Simulation summary

crystal  space group  case  theory  result
Sc5SiSe4S  C2/m  ε_biax = -1% in the (001) plane  r²SCAN  density of states within about 0.4 eV of the Fermi level 0.234 states/eV per atom; energy relative to the unstrained cell 2.509 meV/atom; mean in-plane stress, positive in tension -1.798 GPa
V3Te4 (vanadium telluride)  R-3  -  r²SCAN  density of states within about 0.4 eV of the Fermi level 0.851 states/eV per atom
Pd8Ga6SnGe (palladium gallium tin germanide)  R3  ε_biax = -0.5% in the (0001) plane  r²SCAN  density of states within about 0.4 eV of the Fermi level 0.204 states/eV per atom; energy relative to the unstrained cell 0.566 meV/atom; mean in-plane stress, positive in tension -1.049 GPa
intermetallic VMnFeGa  P4222  -  PBEsol  density of states within about 0.4 eV of the Fermi level 0.662 states/eV per atom; spin polarisation near the Fermi level -51.81 %; shear modulus (Hill average) 119.1 GPa; Young's modulus (Hill average) 305.4 GPa; highest zone-centre vibration of the computed cell 320.9 cm⁻¹; largest spin moment on one atom 1.213 μB
intermetallic Ba2SrAu3In9  Fmm2  -  r²SCAN  density of states within about 0.4 eV of the Fermi level 0.394 states/eV per atom
SnHg5S6  P2/m  -  LAK  density of states within about 0.4 eV of the Fermi level 0.175 states/eV per atom
PbTa5Ge6 (lead tantalum germanide)  Cmmm  -  PBEsol  density of states within about 0.4 eV of the Fermi level 0.560 states/eV per atom
Sr4MgZn3Ge4 (strontium magnesium zinc germanide)  Imm2  -  r²SCAN  density of states within about 0.4 eV of the Fermi level 0.199 states/eV per atom
Sc6Bi2SbTe3  C2/m  -  N12  density of states within about 0.4 eV of the Fermi level 0.604 states/eV per atom
intermetallic Zr4Pt2NiPd  P1  P1 ordering, 67% unlike pairs  LDA  density of states within about 0.4 eV of the Fermi level 0.822 states/eV per atom
intermetallic NbW2Mo3Co7  R3m  -  mBEEF  density of states within about 0.4 eV of the Fermi level 0.999 states/eV per atom; spin polarisation near the Fermi level -12.50 %; largest spin moment on one atom 1.811 μB
Rb3NiO2 (rubidium nickel oxide)  P42/mnm  +2.25% [110] uniaxial strain  r²SCAN  density of states within about 0.4 eV of the Fermi level 0.466 states/eV per atom; spin polarisation near the Fermi level -99.92 %; largest spin moment on one atom 0.795 μB; energy relative to the unstrained cell 36.26 meV/atom; uniaxial stress, positive in tension 1.305 GPa